Within DFT (PBEsol), InNiBr3 (Pnma, no. 62) is found to have a formation enthalpy of -0.58 eV/atom.

Within PBE+U, Cs2TlNiF6 (Fm-3m, no. 225) is found to have a magnetic moment of 0.12 μ_B/atom.

CaAl2ZrO6 (R32, no. 155) (at 4.5 GPa) was studied in GW (G0W0 from PBE), where its theoretical E_gap equals 5.60 eV.

Within PET-OMAD-S (machine-learned potential), AuSn8Sb (C222, no. 21) (+4.5% biaxial strain in the (100) plane, other dimensions held) is found to have a ΔE vs. the undeformed cell of 33.21 meV/atom and a ⟨σ∥⟩ (tension positive) of 3.854 GPa.

Within DFT (PBEsol), Sc3In2N5 (I4/mmm) is found to have a formation enthalpy of -1.14 eV/atom.

Within DFT (PBE), ordered In0.4Ga0.4Al0.2N (R-3m, no. 166) is found to have a theoretical E_gap of 0.99 eV.

Within DFT (PBEsol), Hf5ZrN6 (C2/m, no. 12) (-3% biaxial strain in the (001) plane, other dimensions held) is found to have an electronic DOS in a window of about ±0.4 eV centered on the Fermi energy of 0.278 states/eV per atom, a ΔE vs. the undeformed cell of 46.41 meV/atom and a ⟨σ∥⟩ (tension positive) of -22.92 GPa.

Within PBE+U, Sr3Mo2CoO9 (Cmcm, no. 63) is found to have a cell volume per atom of 13.3 Å³ per atom.

B2 NiAl was studied in DFT (PBEsol), where its Debye temperature ΘD from the average sound velocity equals 525.7 K.

Ba2F3Cl (R3m) was studied in DFT (PBEsol), where its volumetric mass density equals 4.328 g/cm^3, its ⟨dNN⟩ equals 2.639 Å, its unit-cell edge length a equals 4.386 Å, its lattice constant c equals 25.36 Å and its mean radius of the first coordination shell around the barium site equals 2.649 Å.

Within r2SCAN meta-GGA, PbSi5N8 (R-3m, no. 166) is found to have a cell volume per atom of 9.4 Å³ per atom.

rock-salt TiN (Fm-3m) was studied in revPBE (remark: without LO-TO splitting), where its highest-frequency Γ mode without LO–TO splitting equals 495 cm^-1.

Within mBJ, CdMnTe2 (Cm, no. 8) is found to have a largest local magnetic moment (spin contribution) of 4.318 Bohr magnetons.

Within PET-OMat-S (machine-learned potential), LaPdCu4 (R3m, no. 160) is found to have a shear modulus (VRH average) of 29.20 GPa, a Hill-averaged Young's modulus of 79.55 GPa, a second-order elastic constant C11 of 145.9 GPa, a second-order elastic constant C12 of 90.39 GPa, a second-order elastic constant C13 of 74.77 GPa and a second-order elastic constant C33 of 110.3 GPa.

Ge2Si2C (R3m, no. 160) (-1% biaxial strain in the (0001) plane) was studied in GFN1-xTB (tight binding), where its electronic DOS in a window of about ±0.2 eV centered on the Fermi energy equals 0.170 states/eV per atom, its ΔE vs. the undeformed cell equals 2.118 meV/atom and its ⟨σ∥⟩ (tension positive) equals -1.733 GPa.

ordered Si0.5Sn0.5 (Cm, no. 8) was studied in DFT (PBE), where its DOS at EF equals 0.434 states/eV per atom.